Computed values

| Compound | System | Functional | Remark | Standard deviation over sites at the top of the valence band of the formation energy (charge +2) [eV] |
|---|---|---|---|---|
| self-trapped hole center in the peroxide configuration (q = +2) in a low-density (4.75 g/cm³) a-InGaZnO4 model | Fermi level at the conduction band minimum, against the perfect film | DD-PBE0 | a learned potential made the glass; not checked against measurements, and a related check on crystals missed | 0.25 |
| self-trapped holes (a peroxide at charge +2) in amorphous In-Ga-Zn oxide (In:Ga:Zn = 3:1:1) | Fermi level at the conduction band minimum, against the perfect film | hybrid DFT (HSE06) | a learned potential made the glass; not checked against measurements, and a related check on crystals missed | 0.32 |